DFT results

## Au₃Pd₂Ba₃ (#63), wavelength: 633, thickness: 10
PBEsol, for the best-conducting or the mean polarisation results
remark: above a zero of ε1 at 1.53 eV that is too damped to count
energy of the lowest plasmon for the best-conducting or the mean polarisation: 7.85 eV

## AlInO₃ (#194), (101̄0) slab
r²SCAN results
surface energy: 1.17 J/m²